Computed values

bare Al(111), surface Al atom (bonded to 9 Al, and to Ga of the adsorbate; level with the adsorbate-free surface's top heavy atom; one of 3 alike) beside the adsorbed product of the step GaMe3 → GaMe2* + Me*, coverage 0.91 per nm² | RPBE ΔSCF on r²SCAN+rVV10 geometries (remark: its lab check passed, but had no case like this; the product may have lower forms) | BE(Al 2p3/2) relative to the Fermi edge with single-line experimental calibration 72.64 eV | Al 2p3/2 relative binding energy (substrate line set to zero) 0.00 eV
Si, Co–Zn complex (Co_i–Zn_Si), charge -1, spin 1, about C3v symmetry, nucleus: Co with 1 Zn at 2.40 Å and 9 Si at 2.48 to 2.78 Å, part of the defect and with the most spin | r²SCAN on HSE06 geometries | net unpaired spin inside the atomic Voronoi polyhedron 1.592 electrons
aqueous reaction Si(NHSiH3)2(OH)-NHSiH3 + H3PO4 + H3O⁺ (Si–N cleavage, silicon nitride cluster model), explicit solvation by 3 extra waters, 1 molar etchant in preassociated form, associative channel | ωB97M-V/SMD//B3LYP-D4 (remark: this method missed its lab check) | ΔG_RC relative to isolated reactants (T = 25 °C) 18.0 kJ/mol | activation free energy from the separated reactants to the first transition state (Si–O bond formation) at 25 °C 43.9 kJ/mol | free energy of intermediate 1 (adduct) at 25 °C with respect to the separated reactants 20.4 kJ/mol | G(INT2, adduct) − G(separated reactants) at 25 °C -1.0 kJ/mol | Gibbs free energy of the second transition state (H transfer) relative to the separated reactants at 25 °C 8.3 kJ/mol | ΔG(INT3, adduct) vs. separated reactants at 25 °C -1.6 kJ/mol
transition state in the aqueous cleavage of W-O in the WO2(OH)-OWO2OH model cluster of WO3 by the OH⁻ ion, 3 further explicit waters, etchant at 1 mol/L, hydrolysis; at this point: W-O breaks | B3LYP-D4/C-PCM (remark: the vibrations don't confirm a saddle) | magnitude of the imaginary wavenumber 30 cm⁻¹
P6₃mc phase of GaN with 1.39% of its nitrogen atoms replaced by bismuth (6.1×10²⁰ cm⁻³), neutral dopants in a periodic supercell, undoped r2SCAN lattice parameters, without SOC | LAK on r²SCAN geometries (remark: not checked against measurements) | M_rms·V_cell for dopant scattering of electrons (q = 0.40 Å⁻¹, states 0.65 eV from E_c) 64 eV Å³
CF2 on Cl-terminated Ge(111), all top-layer Ge dangling bonds capped by Cl, non-dissociative adsorption, θ = 0.80 nm⁻² | r²SCAN+rVV10 (remark: at best metastable, as a reacted form is lower in r2SCAN+rVV10) | d_min(C_ads···Cl_surf), nonbonded 3.13 angstrom | maximum adsorption-induced C–F bond length change 0.000 angstrom
amorphous indium gallium zinc oxide with an atomic ratio of In:Ga:Zn = 1:1:4, H atom (neighbours Zn at 1.86 Å (which has 4 O), In at 1.91 Å (5 O), Zn at 2.17 Å (4 O); nearest O at 2.52 and 2.57 Å) at interstitial H (charge -1; as H on metal; nearest metals Zn at 1.9 Å, In at 1.9 Å, Zn at 2.2 Å, Zn at 2.5 Å and Zn at 3.2 Å) | HSE06 on r²SCAN geometries (remark: such values missed their lab check, which had only other elements; a learned potential made the glass; usually not the lowest form at this charge; includes a lasting rearrangement of the glass) | ²H quadrupole coupling constant C_Q -0.031 MHz | EFG asymmetry parameter η 0.75
α-cristobalite SiO2(101) with 4.9 single silanols per nm², band of the C-C stretch of CH2 bonded to two C (mixed with the bend of CH bonded to two C and Ir; rock of CH2 bonded to two C; the 3rd highest in wavenumber of 4 such; one mode per cell) at the reacting site after the step O-H* + Ir(EtCp)(cod) → O-Ir(cod)* + EtCpH (cod = 1,5-cyclooctadiene), 1.6 nm² cell | r²SCAN+rVV10 (remark: the product may have lower forms) | mean bond length ⟨r⟩ of the stretching bonds 1.526 angstrom | bond-projected interatomic force constant in Cartesian coordinates 17.4 eV/Å² | contrib. of named motion to band 37 %
CO adsorbed on Mo(110) with an Cl precoverage of 8.9 nm⁻², cell cross-section 1.12 nm^2 | RPBE//rev-vdW-DF2 (remark: the same calculation in rev-vdW-DF2 missed its lab check on clean surfaces) | adsorption energy (negative values indicate binding) -0.22 eV | E_ads − E_ads(clean surface), positive if weaker 1.23 eV
HfO2 in Pca21, Al on Hf's site next to Y on Hf's site, charge -1, spin 1/2, about C1 symmetry, nucleus: O with 1 Al at 1.99 Å, 2 Hf at 2.06 to 2.19 Å and 1 O at 2.28 Å, 2.28 Å from the atom with the most spin | DD-PBE0 on HSE06 geometries (remark: this charge is never the stable one; the electron may be partly the host's own) | isotropic ¹⁷O hyperfine constant A_iso -49.9 MHz | ¹⁷O anisotropic hfi parameter (A∥ − a)/2 -44.4 MHz | ¹⁷O nuclear quadrupole coupling e²Qq/h -3.38 MHz | net unpaired spin inside the atomic Voronoi polyhedron 0.269 electrons
amorphous In-Ga-Zn oxide (In:Ga:Zn = 1:1:2), H that isn't a hydroxyl's at an O vacancy holding one H (charge 0; with one electron trapped on metals) | LAK on r²SCAN geometries (remark: not checked against measurements; a learned potential made the glass; such forms are almost never the stable ones; some sites may ionize in a larger cell; some sites have a separate and much higher structure than the next lower charge's) | ¹H Fermi-contact hyperfine coupling, mean of the 4 sites with 2 bonded Zn 23 MHz
the reaction Al(CH3CH(CH2)CH3)(MeCp)* → Al(MeCp)* + CH3CH(CH2)CH3* on Al-terminated D023-ZrAl3(110) | harmonic transition-state theory on r²SCAN+rVV10//rev-vdW-DF2 (remark: the same calculation in rev-vdW-DF2 missed its lab check on barriers; the saddle has no imaginary mode on a rigid slab) | log10 of the rate constant of the forward reaction in s⁻¹ at 200 °C 10.7 | log10 of the rate constant of the forward reaction in s⁻¹ at 300 °C 11.0 | log10 of the rate constant of the forward reaction in s⁻¹ at 400 °C 11.1 | base-10 logarithm of the per-site reverse rate constant in s⁻¹ at 300 °C and unit coverages 8.8
bare (111)-oriented Rh, band of the in-plane vibration of H bonded to three Rh (the higher in wavenumber of 2 such; one mode per cell) at the reacting site before the step Cl* + H* → HCl (earlier: HCl dissociates at a bond to H), supercell cross-section 1.0 nm² | rev-vdW-DF2 (remark: not checked against measurements) | per-cell infrared absorption intensity for light polarized normal to the surface 0.0 km/mol
GaN, Fe–As complex (Fe_Ga–As_N), lowest formation energy configuration for each q | DD-r²SCAN (remark: not checked against measurements) | lowest eigenvalue of the elastic dipole tensor in charge state +1, with the Fermi level at the VBM (positive for lattice expansion) 11.2 eV | intermediate principal value of the elastic dipole tensor (positive = expansive) for charge state +1, Fermi level at the VBM 25.3 eV | largest eigenvalue of the defect force-dipole tensor at charge +1, with the Fermi level at the valence band edge (positive when the defect expands the lattice) 25.3 eV
ZrSi2 in Cmcm, freestanding 0.59-nm-diameter nanowire oriented along the [100] direction, 6-atom Zr2Si4 repeat unit | PBEsol on rescaled r²SCAN geometries | largest atomic moment, m_max 0.09 Bohr magnetons | minimum atomic magnetic moment m_min (negative when opposite to the largest moment) 0.01 Bohr magnetons | net magnetic moment per 6-atom cell (sum of atomic moments) 0.26 Bohr magnetons
monoclinic ZrO2 in P21/c, Ga on Zr's site next to N on O's site, charge +3, at a 3-fold site of O, C1 symmetry, local vibrational mode: the highest of 2, mainly a stretch of O-N | PBEsol at r²SCAN's lattice (remark: its lab check passed, but had no case like this) | vibrational frequency in the harmonic approximation 1218 cm⁻¹
anatase TiO2 (I41/amd) with H on 3.12% of the O sites (1.8×10²¹ cm⁻³), periodic array of neutral dopants, at the undoped r2SCAN lattice, no spin-orbit coupling | DFT (r2SCAN) (remark: not checked against measurements) | electron Fermi energy (E_F − E_c) with the donors replaced by host atoms and their electrons compensated by jellium 0.450 eV
orthorhombic Hf0.5Zr0.5O2(100) on amorphous SiO2, Si atom (bonded to 4 O at 1.58 to 1.70 Å; 1.0 Å from the defect's centre; 1.0 Å into the amorphous SiO2 from the interface) at an O vacancy with added 2 H (charge +2; 0.7 Å into the amorphous SiO2 from the interface) in a stack | HSE06 ΔSCF (remark: atoms' shifts narrowly missed their lab check; one small model of the interface; the alloy is an ordered stand-in; includes a wider rearrangement of the stack; the frozen core made Si's shifts 12% too large in test molecules) | Si 2p chemical shift from the average binding energy in the bulk-like region of the amorphous SiO2 in the absence of the defect 0.63 eV
bilayer of MoSiGeN4 (N-Ge-N-Mo-N-Si-N from the bottom) on MoSi2N4 in AbBcBbA BcCaCcB stacking, stacking listed bottom to top, anions in uppercase, layers strained to a common in-plane lattice constant | rev-vdW-DF2 (remark: not checked against measurements) | spacing of the atomic planes bounding the van der Waals gap 2.924 angstrom | electrostatic potential jump from the vacuum below to the vacuum above 698.8 mV | interlayer shear mode frequency in the rigid-layer approximation 17.8 cm⁻¹ | rigid-layer breathing mode frequency 30.7 cm⁻¹
gas-phase reaction Ir(Me-amd)(CO)2 + H2O → IrH(Me-amd)(OH)(CO)2, Me-amd: N,N'-dimethylacetamidinate | ωB97M-V//ωB97X-D3(BJ) (remark: this method missed its lab check on transition metals' reaction enthalpies) | heat of reaction ΔH at 298 K 18.5 kJ/mol | Gibbs free energy of reaction at 100 °C and 1 bar 78.3 kJ/mol | Gibbs free energy of reaction at 200 °C and 1 bar 93.7 kJ/mol | Gibbs free energy of reaction at 300 °C and 1 bar 108.7 kJ/mol | Gibbs free energy of reaction at 400 °C and 1 bar 123.5 kJ/mol
InGaZnO4 in P2/m, Au on Ga's site, Ga and Zn ordered in rows, charge -1, spin 1/2, about Cs symmetry, nucleus: O with 1 Ga at 1.82 Å, 2 Zn at 1.92 to 2.12 Å and 1 Au at 2.26 Å, 2.26 Å from the atom with the most spin, mean of 2 alike | hybrid DFT (HSE06) | isotropic ¹⁷O hyperfine constant A_iso -50.4 MHz | ¹⁷O anisotropic hfi parameter (A∥ − a)/2 -16.3 MHz | ¹⁷O nuclear quadrupole coupling e²Qq/h 3.30 MHz | EFG asymmetry parameter η 0.60 | net unpaired spin inside the atomic Voronoi polyhedron 0.094 electrons | net s-electron spin within the atom's projector augmented-wave sphere 0.006 electrons
AlN, Al antisite on the N site (Al_N), total magnetization (μB): 1 for q = +3, 0 for q = +2, metastable minimum for q = +2 | HISS (remark: one charge is never the lowest (negative U); such values missed their lab check) | vertical optical emission energy, conduction band to defect, charge +3 before capture 2.68 eV | Franck-Condon photoionization energy for electron release from charge +2 4.49 eV | vertical luminescence energy for valence-band hole capture, initial defect charge +2 2.13 eV | E_opt (vertical), hole photoionization to the valence band from charge +3 3.94 eV
H2PO4⁻-induced splitting of the Si–N bond of the water-solvated silicon nitride cluster Si(OH)3-NHSi(OH)3, 3 additional explicit water molecules, 1 M etchant, associative mechanism | r²SCAN-D4/SMD//B3LYP-D4 (remark: this method missed its lab check) | ΔG_RC relative to isolated reactants (T = 25 °C) -21.4 kJ/mol | activation free energy from the separated reactants to the first transition state (Si–O bond formation) at 25 °C 35.1 kJ/mol | Gibbs energy of the addition intermediate at 25 °C measured from the isolated reactants -9.6 kJ/mol | Gibbs free energy of TS2 (Si–N bond cleavage) relative to the separated reactants at 25 °C -1.2 kJ/mol | relative Gibbs energy of the post-reaction complex (25 °C, separated reactants as zero) -57.4 kJ/mol
wurtzite ZnO in P63mc, P on O's site | DFT (r2SCAN) | Q_Bader(P), q = +5 3.88 e | Q_Bader(P), q = +3 2.52 e
ordered AlSb0.5As0.5 in P-4m2, substitutional Te impurity at the Sb site (Te_Sb), chemically ordered alloy | HSE06 + a hydrogenic model with r²SCAN's band mass (remark: spin-orbit coupling matters here, and is left out; this method missed its lab check) | trap level E_t − E_v (+/0) 1.32 eV | trap depth E_c − E_t (+/0) 0.02 eV
tetragonal SnO2 (P42/mnm) with 4.17% of the Sn atoms replaced by Te (1.1×10²¹ cm⁻³), periodic array of neutral dopants, at the undoped r2SCAN lattice, site symmetry mmm | DFT (r2SCAN) (remark: not checked against measurements) | ⟨d_NN⟩ around Te 2.122 angstrom | shortest bond length around Te 2.107 angstrom | largest first-shell Te–neighbor separation 2.130 angstrom | displacement of the Te atom from its ideal lattice site 0.00 angstrom | mean bond distance between the atom to be replaced and its first neighbours in the perfect host crystal 2.064 angstrom
reaction Ru(Cp)* → Ru* + (Cp)* on Al/Ru-terminated RuAl(110) | harmonic transition-state theory on RPBE//rev-vdW-DF2 (remark: a much lower path may exist; DFT didn't follow the whole path) | log10 of the rate constant of the forward reaction in s⁻¹ at 200 °C -8.2 | log10 of the rate constant of the forward reaction in s⁻¹ at 300 °C -4.6 | log10 of the rate constant of the forward reaction in s⁻¹ at 400 °C -2.1 | base-10 logarithm of the per-site reverse rate constant in s⁻¹ at 300 °C and unit coverages 7.5
cluster of 5 Nb atoms on adsorbate-free tetragonal W2N(001) isostructural with β-Mo2N, most stable structure located, not reacted with the substrate | DFT-PBEsol (remark: the same calculation in r2SCAN+rVV10 missed its lab check; rests on an intact structure that is metastable against reacting with the surface; the program warned about an electronic state; the surface is metastable, as it has a lower form) | per-atom atomisation energy of the adsorbed cluster into gas-phase atoms, leaving the clean slab 7.13 eV
added chlorine atom in amorphous W2C, one periodic cell, energetically preferred site, d(W) = 2.38, 2.44, 2.47, 2.82, 3.04, 3.04 Å, ZPE-uncorrected | DFT (r2SCAN) (remark: not checked against measurements; a most stable site has a host atom moved to another place, and a lower one may have been missed; a learned potential made the glass) | E_sol (most stable site, per atom, vs. Cl2 gas) 1.72 eV
SiH2CH3 adsorbed on Si-terminated CoSi2(111) precovered with 4.0 cyclopentadienyl (Cp) per nm², cell cross-section 1.49 nm^2 | rev-vdW-DF2 (remark: the layer has a lower arrangement that the search missed) | shortest Si–Co bond length between adsorbate and surface 2.27 angstrom | shortest Si_ads–Si_surf distance 2.53 angstrom | shortest H–Si bond length between adsorbate and surface 1.76 angstrom | longest C-H bond length in the adsorbate 1.10 angstrom | adsorbate C–Si bond length 1.90 angstrom | longest Si-H bond length in the adsorbate 1.65 angstrom
oxygen in-diffusion at the stepped Ru(10-15) surface, 14.8 at./nm² of adsorbed O (15 per simulation cell), surface-to-subsurface migration of the weakest-bound atom between its most stable sites, final depth up to 2.15 Å, others as surface spectators | RPBE on rescaled rev-vdW-DF2 geometries (remark: not checked against measurements; the highest saddle may be that of a move along the surface) | overall energy barrier without zero-point correction 2.20 eV
a single Mg adatom on bare NiSi(010), in the setting Pnma, whose b is the shortest axis | transition-state theory on r²SCAN+rVV10 (remark: this method missed its lab check on barriers; probably depends on the cell's size; the thin slab distorts; the surface is metastable, as it has a lower form) | hopping rate per path in the second easiest direction at 25 °C 4e-06 s⁻¹ | hopping rate per path in the second easiest direction at 100 °C 0.018 s⁻¹ | hopping rate per path in the second easiest direction at 250 °C 270 s⁻¹ | hopping rate per path in the second easiest direction at 400 °C 56000 s⁻¹